Relaxed structures from a DFT study of these cases:
- the sublimation Al2(C6H14NO)2(tBu)4(s) → Al2(C6H14NO)2(tBu)4(g) (C6H14NO has SMILES CC(C)(C)NCC[O-]); molecular crystal, hypothetical packing copied from the Ga analogue
- the sublimation 1/2 Al2(C6H14NO)2(tBu)4(s) → AlC14H32NO(g) (C6H14NO has SMILES CC(C)(C)NCC[O-]); molecular crystal, hypothetical packing copied from the Ga analogue
- solid Al2(C6H14NO)2(tBu)4 (C6H14NO has SMILES CC(C)(C)NCC[O-]); molecular crystal, hypothetical packing copied from the Ga analogue
- gaseous Al2(C6H14NO)2(tBu)4 (C6H14NO has SMILES CC(C)(C)NCC[O-]); hypothetical packing copied from the Ga analogue
- gaseous AlC14H32NO, the monomer of Al2(C6H14NO)2(tBu)4 (C6H14NO has SMILES CC(C)(C)NCC[O-]); hypothetical packing copied from the Ga analogue

They can include metastable forms, forms that only their symmetry keeps from distorting, and reference structures, such as a clean host or a free molecule. Many lattices were held, and may come from another functional.

The crystal (AlC14H32NO), relaxed in rev-vdW-DF2 with the lattice free:
{"group": "P2_1/c", "cell": {"a": 11.114, "b": 17.041, "c": 8.856, "beta": 99.01}, "sites": [["Al", "4e", 0.3968, 0.0491, 0.9411], ["C", "4e", 0.0356, 0.6129, 0.1182], ["C", "4e", 0.0758, 0.7417, 0.001], ["C", "4e", 0.128, 0.6601, 0.0432], ["C", "4e", 0.1539, 0.618, 0.8984], ["C", "4e", 0.1556, 0.1153, 0.9839], ["C", "4e", 0.1853, 0.525, 0.5481], ["C", "4e", 0.2513, 0.0545, 0.0516], ["C", "4e", 0.2839, 0.118, 0.6427], ["C", "4e", 0.2935, 0.0776, 0.2198], ["C", "4e", 0.3123, 0.6036, 0.2074], ["C", "4e", 0.392, 0.6223, 0.3589], ["C", "4e", 0.4025, 0.1196, 0.7585], ["C", "4e", 0.4211, 0.2044, 0.8176], ["C", "4e", 0.4925, 0.5998, 0.8285], ["H", "4e", 0.0099, 0.2371, 0.5801], ["H", "4e", 0.0202, 0.641, 0.2256], ["H", "4e", 0.052, 0.1103, 0.4594], ["H", "4e", 0.0571, 0.727, 0.6036], ["H", "4e", 0.0649, 0.5518, 0.1431], ["H", "4e", 0.0692, 0.6097, 0.8167], ["H", "4e", 0.0816, 0.1179, 0.0544], ["H", "4e", 0.107, 0.5209, 0.6115], ["H", "4e", 0.1124, 0.1, 0.8669], ["H", "4e", 0.14, 0.7232, 0.4453], ["H", "4e", 0.148, 0.5438, 0.4308], ["H", "4e", 0.193, 0.1753, 0.9809], ["H", "4e", 0.1941, 0.5594, 0.9242], ["H", "4e", 0.2045, 0.1378, 0.6929], ["H", "4e", 0.2146, 0.0782, 0.2827], ["H", "4e", 0.217, 0.6529, 0.8409], ["H", "4e", 0.2444, 0.5725, 0.602], ["H", "4e", 0.2494, 0.5558, 0.2271], ["H", "4e", 0.2634, 0.0592, 0.5929], ["H", "4e", 0.292, 0.158, 0.5456], ["H", "4e", 0.2938, 0.7129, 0.1113], ["H", "4e", 0.3333, 0.1371, 0.2304], ["H", "4e", 0.3341, 0.6462, 0.4385], ["H", "4e", 0.3499, 0.224, 0.8833], ["H", "4e", 0.3615, 0.0369, 0.2801], ["H", "4e", 0.3698, 0.581, 0.1249], ["H", "4e", 0.403, 0.6005, 0.7543], ["H", "4e", 0.4176, 0.2451, 0.719], ["H", "4e", 0.4604, 0.6672, 0.3423], ["H", "4e", 0.4883, 0.6435, 0.9211], ["H", "4e", 0.4897, 0.7131, 0.6097], ["H", "4e", 0.496, 0.0416, 0.6166], ["N", "4e", 0.2401, 0.6728, 0.1559], ["O", "4e", 0.4549, 0.5535, 0.4245]]}

A free molecule (2 Al, 28 C, 64 H, 2 N and 2 O atoms), relaxed in rev-vdW-DF2:
98
pbc="F F F"
H -4.068 2.287 -1.754
H 3.185 -1.971 3.557
H -2.306 4.911 -1.207
H -4.029 4.69 -0.791
H -3.534 5.977 -1.921
H -1.482 4.337 -3.558
H -2.603 3.591 -4.733
H -2.75 5.321 -4.31
H -5.668 3.787 -2.538
H -5.08 3.38 -4.174
H -5.171 5.088 -3.646
H 2.776 -4.713 1.006
H 4.478 -4.178 1.1
H 3.963 -5.711 1.863
H 1.291 -4.57 3.089
H 1.992 -4.05 4.646
H 2.426 -5.631 3.949
H 5.495 -3.525 3.336
H 4.474 -3.443 4.799
H 4.894 -5.026 4.102
H -3.185 -3.625 -0.779
H -1.994 -3.19 -2.024
H -2.991 -1.928 -1.258
H -2.897 -2.987 1.599
H -2.616 -1.28 1.195
H -1.433 -2.164 2.186
H -1.589 -4.793 0.636
H -0.052 -4.075 1.154
H -0.293 -4.531 -0.551
H 1.412 -1.153 -4.241
H 0.838 0.128 -3.146
H -0.282 -1.14 -3.703
H 3.258 -1.808 -2.755
H 2.857 -0.582 -1.533
H 2.996 -2.293 -1.065
H -0.025 -3.574 -2.891
H 1.36 -4.01 -1.859
H 1.63 -3.477 -3.532
H 3.334 3.508 0.396
H 2.309 3 1.756
H 3.15 1.781 0.762
H 2.699 3.034 -1.97
H 2.403 1.313 -1.645
H 1.134 2.305 -2.396
H 1.619 4.803 -0.744
H -0.016 4.181 -1.048
H 0.511 4.524 0.617
H -1.274 1.023 4.156
H -0.79 -0.227 2.984
H 0.405 0.952 3.581
H 0.286 3.428 2.864
H -1.119 3.992 1.927
H -1.341 3.39 3.584
H -3.105 1.855 2.776
H -2.81 0.668 1.488
H -2.873 2.408 1.103
H -1.222 2.444 -2.508
H -1.808 2.72 -0.848
H 1.008 -2.273 2.508
H 1.887 -2.802 1.052
H -2.026 0.139 -2.49
H -2.911 0.406 -0.959
H 2.128 -0.021 2.321
H 2.967 -0.587 0.849
N -3.312 2.553 -2.394
N 3.161 -2.493 2.675
O -0.839 0.333 -0.793
O 0.898 -0.347 0.684
C -3.331 4.94 -1.608
C -2.524 4.32 -3.912
C -4.942 4.062 -3.322
C 3.666 -4.672 1.654
C 2.205 -4.581 3.704
C 4.64 -3.985 3.852
C -2.434 -2.86 -1.067
C -2.114 -2.251 1.322
C -0.785 -4.093 0.33
C 0.754 -0.946 -3.371
C 2.637 -1.612 -1.857
C 1.01 -3.302 -2.629
C 2.605 2.739 0.725
C 1.931 2.307 -1.633
C 0.837 4.119 -0.352
C -0.646 0.828 3.262
C -0.776 3.228 2.643
C -2.526 1.67 1.848
C -2.034 2.191 -1.806
C 1.954 -2.147 1.938
C -2.014 0.694 -1.538
C 2.057 -0.707 1.458
C -3.508 3.968 -2.79
C 3.39 -3.929 2.968
C -1.382 -2.703 0.052
C 1.149 -1.838 -2.178
C 1.405 2.693 -0.244
C -1.018 1.8 2.126
Al -0.028 -1.354 -0.605
Al 0.091 1.343 0.491

A free molecule (2 Al, 28 C, 64 H, 2 N and 2 O atoms), relaxed in rev-vdW-DF2:
98
pbc="F F F"
H -3.288 3.662 -0.995
H 3.2 -3.68 0.831
H -1.525 3.839 -3.7
H -2.085 5.214 -2.709
H -2.614 5.051 -4.403
H -3.165 1.994 -4.363
H -4.844 2.041 -3.754
H -4.305 3.181 -5.021
H -4.538 5.353 -1.977
H -5.673 4.056 -2.442
H -5.041 5.188 -3.675
H 1.417 -4.083 3.471
H 1.971 -5.373 2.367
H 2.471 -5.376 4.078
H 3.086 -2.359 4.352
H 4.769 -2.367 3.752
H 4.204 -3.625 4.889
H 4.427 -5.481 1.646
H 5.582 -4.267 2.263
H 4.902 -5.506 3.361
H -2.582 0.392 4.105
H -3.147 -0.541 2.701
H -2.508 1.108 2.482
H -0.169 0.953 4.416
H 0 1.59 2.767
H 1.093 0.313 3.337
H -0.969 -1.263 4.888
H 0.183 -2.067 3.802
H -1.561 -2.384 3.644
H -2.944 -3.037 -1.424
H -2.017 -1.55 -1.744
H -3.346 -1.538 -0.559
H -0.99 -4.385 -0.889
H 0.126 -3.043 -1.214
H 0.199 -3.911 0.343
H -3.103 -2.733 1.711
H -1.686 -3.775 1.994
H -2.855 -4.19 0.72
H 2.991 0.069 -3.862
H 3.203 1.28 -2.579
H 3.085 -0.447 -2.167
H 0.876 -1.163 -4.184
H 0.882 -1.711 -2.494
H -0.549 -0.884 -3.155
H 1.066 1.197 -4.8
H -0.395 1.57 -3.862
H 1.099 2.504 -3.596
H 2.947 3.334 1.315
H 2.205 1.763 1.706
H 3.386 1.889 0.377
H 2.796 3.186 -1.779
H 1.209 3.98 -1.921
H 2.396 4.569 -0.736
H 0.762 4.429 1.092
H -0.182 2.957 1.412
H -0.461 3.889 -0.079
H -2.345 1.289 -2.469
H -1.253 2.551 -1.843
H 2.355 -1.424 2.527
H 1.212 -2.568 1.784
H -3.095 0.719 -0.212
H -2.252 2.136 0.476
H 3.116 -0.641 0.351
H 2.28 -1.981 -0.486
N -3.373 2.966 -1.744
N 3.312 -3.063 1.642
O -1.018 0.596 -0.183
O 1.043 -0.495 0.282
C -2.386 4.489 -3.484
C -4.003 2.659 -4.101
C -4.788 4.624 -2.766
C 2.271 -4.728 3.211
C 3.916 -3.005 4.027
C 4.679 -4.844 2.511
C -2.37 0.167 3.039
C 0.049 0.669 3.365
C -0.816 -1.601 3.842
C -2.503 -2.136 -0.949
C -0.485 -3.512 -0.427
C -2.332 -3.344 1.212
C 2.686 0.339 -2.829
C 0.554 -0.893 -3.156
C 0.703 1.496 -3.794
C 2.541 2.401 0.873
C 1.98 3.652 -1.204
C 0.319 3.529 0.616
C -2.242 2.057 -1.684
C 2.222 -2.104 1.672
C -2.217 1.375 -0.325
C 2.232 -1.297 0.382
C -3.611 3.677 -3.023
C 3.519 -3.901 2.847
C -0.943 -0.401 2.887
C -1.527 -2.549 0.17
C 1.149 0.46 -2.748
C 1.406 2.725 -0.119
Al -0.676 -0.876 0.939
Al 0.698 0.974 -0.846

A free molecule (1 Al, 14 C, 32 H, 1 N and 1 O atoms), relaxed in rev-vdW-DF2:
49
pbc="F F F"
H -2.52 -0.489 2.083
H -0.46 -2.97 1.545
H -0.839 -2.242 3.13
H -1.23 -3.952 2.81
H -2.362 -3.558 -0.074
H -4.049 -3.195 0.382
H -3.157 -4.52 1.187
H -3.271 -1.841 3.808
H -4.586 -2.24 2.668
H -3.654 -3.544 3.463
H 3.485 1.837 -3.876
H 3.727 1.573 -2.135
H 2.95 3.069 -2.71
H 1.182 1.74 -4.914
H 0.606 2.984 -3.778
H -0.261 1.435 -3.907
H 2.295 -0.349 -4.123
H 0.877 -0.753 -3.124
H 2.506 -0.702 -2.393
H 2.949 3.253 1.595
H 1.717 3.93 0.507
H 3.152 3.117 -0.166
H 1.232 1.947 2.825
H -0.073 2.551 1.777
H 0.153 0.798 2.001
H 3.443 0.551 0.12
H 2.217 -0.384 1.016
H 3.249 0.786 1.871
H -2.895 0.624 -0.758
H -1.977 1.297 0.611
H -1.747 -1.522 -0.569
H -0.585 -0.859 0.603
O -0.91 1 -1.159
N -2.612 -1.152 1.306
Al 0.758 1.382 -1.052
C -1.199 -2.946 2.362
C -3.067 -3.506 0.769
C -3.587 -2.541 3.016
C 3.023 1.981 -2.879
C 0.739 1.896 -3.909
C 1.837 -0.21 -3.122
C 2.407 3.079 0.643
C 0.684 1.756 1.88
C 2.693 0.608 0.928
C -1.916 0.599 -0.249
C -1.65 -0.814 0.27
C -2.591 -2.528 1.852
C 1.652 1.294 -2.829
C 1.664 1.732 0.698

A free molecule (1 Al, 14 C, 32 H, 1 N and 1 O atoms), relaxed in rev-vdW-DF2:
49
pbc="F F F"
H 1.216 1.064 -1.211
H 3.81 1.855 -0.069
H 2.539 2.937 -0.71
H 3.136 3.141 0.953
H 3.249 0.172 1.745
H 1.559 -0.046 2.282
H 2.471 1.407 2.755
H 0.158 2.802 0.192
H -0.253 1.606 1.453
H 0.787 2.998 1.845
H -0.166 -3.279 2.487
H 1.088 -2.097 2.056
H 0.526 -3.268 0.841
H -1.875 -3.144 -0.098
H -2.992 -1.894 0.513
H -2.429 -3.191 1.593
H -0.538 -0.228 2.87
H -1.758 -1.464 3.233
H -2.167 -0.102 2.163
H -1.745 1.915 -3.097
H -0.287 0.902 -3.083
H -0.482 2.234 -1.899
H -3.227 -0.004 -2.99
H -1.853 -1.145 -2.985
H -3.107 -1.251 -1.728
H -2.222 2.004 0.018
H -3.289 0.583 0.066
H -3.45 1.771 -1.247
H 1.791 -0.743 -2.855
H 2.437 -2.234 -2.121
H 2.611 -1.182 0.073
H 3.364 -0.054 -1.104
O 0.499 -1.743 -1.56
N 1.393 0.477 -0.38
Al -0.377 -0.669 -0.448
C 2.885 2.394 0.185
C 2.299 0.691 1.938
C 0.546 2.257 1.067
C 0.197 -2.62 1.67
C -2.116 -2.511 0.774
C -1.363 -0.811 2.426
C -1.012 1.419 -2.427
C -2.514 -0.548 -2.336
C -2.714 1.24 -0.607
C 1.795 -1.354 -1.921
C 2.418 -0.53 -0.791
C 1.796 1.448 0.709
C -0.913 -1.653 1.226
C -1.719 0.449 -1.467
